DFT results

The (110) surface of MoFe4 (I4/m) (18.0 Å film) was studied in MS-B86bl (remark: doubtful), where its electronic density of states near the Fermi level (within about 0.2 eV) equals 0.683 states/eV per atom, its DOS spin polarization near EF equals -1.93 % and its maximum atom-resolved spin moment equals 2.757 μB.
A (11-20)-oriented surface of rhombohedral palladium(II) selenide (PdSe) (#160) (21.2-Å-thick slab) was studied in r2SCAN meta-GGA, where its electronic density of states near the Fermi level (within about 0.2 eV) equals 0.394 states/eV per atom.
Within r2SCAN meta-GGA, a (10-10)-oriented surface of hexagonal CrRhAs (#189) (22.1-Å-thick slab) (remark: not the ground state) is found to have an electronic density of states near the Fermi level (within about 0.2 eV) of 0.498 states/eV per atom, a DOS spin polarization near EF of 36.29 % and a maximum atom-resolved spin moment of 3.699 μB.
MgLaYAg (P4mm) was studied in vdW-DF-C09, where its electronic density of states near the Fermi level (within about 0.2 eV) equals 1.032 states/eV per atom and its average vF equals 2.561 10⁵ m/s.
Within vdW-DF2, a (001)-oriented surface of monoclinic PtSTe (#11) (13.4-Å-thick slab) is found to have an electronic density of states near the Fermi level (within about 0.2 eV) of 0.297 states/eV per atom.
Within r2SCAN meta-GGA, the (11-20) surface of YGaGe (P3m1) (8.2 Å film) is found to have an electronic density of states near the Fermi level (within about 0.2 eV) of 0.405 states/eV per atom.
monoclinic Zr5Ru (#12) was studied in r2SCAN meta-GGA, where its electronic density of states near the Fermi level (within about 0.2 eV) equals 1.137 states/eV per atom.
Within rev-vdW-DF2, a (101)-oriented surface of tetragonal Hf3Si2 (#127) (4.8-Å-thick slab) is found to have an electronic density of states near the Fermi level (within about 0.2 eV) of 0.888 states/eV per atom.